crystal & space group & case & expt. & functional & remark & surface energy [J/m2] \\
\hline
AlIn$_2$As$_2$Sb (010) surface & Imm2 & 6.4 Å film & - & r²SCAN & - & 0.6 \\
MoW$_2$Si$_6$ (001) surface & C2/m & 4.5 Å film & - & r²SCAN & - & 2.6 \\
In & I4/mmm & (001) surface, 13.9 Å film & In (I4/mmm): mean surface energy 0.63 J/m² (generally measured just below the melting point) & r²SCAN & doubtful: it includes the strain energy of another functional's geometry & 0.4 \\
fluorite-type PtGa2 & Fm-3m & (110) surface, 8.4 Å film & - & GGA-PBE & doubtful: it includes the strain energy of another functional's geometry & 1.0 \\
TaGeSi & P3212 & (0001) surface, 8.9 Å film & - & GGA-PBE & doubtful: it includes the strain energy of another functional's geometry & 2.0 \\
Cu2Al3 & P-3m1 & (0001) surface, 5.1 Å film & - & GGA-PBE & - & 1.1 \\
ordered K$_{0.8}$Na$_{0.2}$Cl (11$\bar{2}$0) surface & R$\bar{3}$m & 6.6 Å film & - & PET-OMAD-S (machine-learned potential) & - & 0.3 \\
CoRuTa$_2$ (110) surface & P4/mmm & 8.5 Å film & - & PET-OMat-S (machine-learned potential) & - & 2.0 \\